Calculated properties

HSE06 predicts that B on Al's site next to a vacancy of Al in wurtzite AlN (P63mc) (charge -1, spin 1, about C1 symmetry, nucleus: Al with 4 N at 1.87 to 1.93 Å, 4.72 Å from the atom with the most spin) (remark: the isotropic part lacks core polarization) has an isotropic hyperfine parameter a for ²⁷Al of -13.6 MHz and a b(²⁷Al) = (A<sub>∥</sub> − A<sub>iso</sub>)/2 of 0.49 MHz.